Calculated properties

perovskite KMgH3(110)/cubic Si(110), coincidence cell 2 by r²SCAN+rVV10 with HSE06 band edges → valence band offset (KMgH3 relative to Si) -2.62 eV, conduction band offset (KMgH3 relative to Si) -0.121 eV
cubic InP(100) covered by anti-Ruddlesden-Popper Ca4P2O(101), coincidence cell 2 by r²SCAN+rVV10 → ideal work of separation (W_sep) 1.22 J/m^2, shortest nearest-neighbor distance across the interface 2.50 Å, interfacial dipole energy -1.71 eV
monoclinic TaON(100) covered by pyrochlore Ca2Ta2O7(100) by r²SCAN+rVV10 → ideal work of separation (W_sep) 1.40 J/m^2, shortest nearest-neighbor distance across the interface 1.88 Å, interfacial dipole energy 0.138 eV
P4/nmm WO3(001) on Fm-3m CdO(100) by r²SCAN+rVV10 with HSE06 band edges → valence band offset (WO3 relative to CdO) -1.20 eV, conduction band offset (WO3 relative to CdO) -0.410 eV
CaI2/MoTe2 heterobilayer by r²SCAN+rVV10 with HSE06 band edges (remark: this method failed a lab check: barrier for holes) → valence band offset (MoTe2 relative to CaI2) 2.03 eV
Os3Ir on amorphous ZrO2 by DFT-r2SCAN (remark: a learned potential made the glass) → separated-electrode WF 4.96 eV, unrelaxed Wad 2.21 J/m^2
P42/mnm NiF2(100) on P42/nmc ZrO2(100) by r²SCAN+rVV10 with HSE06 band edges → valence band offset (NiF2 relative to ZrO2) 0.154 eV, conduction band offset (NiF2 relative to ZrO2) 0.451 eV
MAX-phase Ti2AlN(10-10) contact on hexagonal GaN(10-10) by r²SCAN+rVV10 with HSE06 band edges (remark: this method failed a lab check: a barrier's change between two metals on one substrate) → n-type barrier height 1.02 eV, p-type barrier height 2.18 eV
cubic NaCl(100) covered by B2 HoMg(100) by r²SCAN+rVV10 → shortest nearest-neighbor distance across the interface 2.85 Å, interfacial dipole energy 1.45 eV
perovskite YCrO3(110)/rhombohedral Al2O3(01-12) by r²SCAN+rVV10 with HSE06 band edges → valence band offset (YCrO3 relative to Al2O3) 0.865 eV, conduction band offset (YCrO3 relative to Al2O3) -2.90 eV
CrB-type TaB(111) covered by hexagonal Mg(0001), coincidence cell 3 by r²SCAN+rVV10 → ideal work of separation (W_sep) 2.38 J/m^2, shortest nearest-neighbor distance across the interface 2.31 Å, Φ(Mg) − Φ(TaB) -0.511 eV
cubic RuSi(110)/cubic ZnSe(110) by r²SCAN+rVV10 with HSE06 band edges → valence band offset (RuSi relative to ZnSe) 1.04 eV, conduction band offset (RuSi relative to ZnSe) -0.603 eV